First-principles data

A (1 1 0)-oriented surface of Ba2HfNbO6 (Fm-3m) was studied in DFT (PBEsol), where its specific surface energy equals 1.42 J/m^2.
CsAgSiTe3 (C2/m) was studied in r2SCAN+rVV10, where its average volume per atom equals 36.8 A^3/atom.